r²SCAN+rVV10 predicts that the etch step (*O)3Si(CF3) + H2O(g) → (*O)2Si(CF3)(OH) + *OH (H2O breaking the Si-O back bond) on SiO2(101) surface in the α-cristobalite phase with a silanol number of 4.9 OH/nm² (single silanols) (1.63 nm² cell) (remark: this method missed its lab check on barriers; a higher saddle may lie on the way) has an E(TS) − E(adsorbed reactants) of 1.42 eV, an E(TS) − E(separated reactants) of 0.82 eV and a backward barrier of 0.91 eV.

optB88-vdW//r²SCAN+rVV10 predicts that the reaction Si-H* + Ge2H6 → Si-GeH2(GeH3)* + H2 on Si(100)-(2×1), with one H on each dimer atom (1.18 nm² cell) (remark: r2SCAN+rVV10 missed its lab check on barriers) has an ETS − EIS, with the adsorbed state as initial state (IS) of 2.16 eV and an apparent barrier (transition state vs. separated reactants) of 1.70 eV.

ωB97M-V//r²SCAN+rVV10 with a CCSD(T) cluster correction predicts that the reaction O-H* + SiMe3(NMe2) → O-SiMe3* + HNMe2 (first ligand exchange) on Si0.5Ge0.5(100), with OH on each dimer's Si and H on its Ge, on alternate sides of the row (1.22 nm² cell) (remark: r2SCAN+rVV10 missed its lab check on barriers; one random arrangement of the alloy) has a surface reaction barrier from the adsorbed reactant, E_act of 0.44 eV, an apparent activation energy (TS relative to the separated reactants) of -0.35 eV and a reverse reaction barrier relative to the adsorbed product state of 1.05 eV.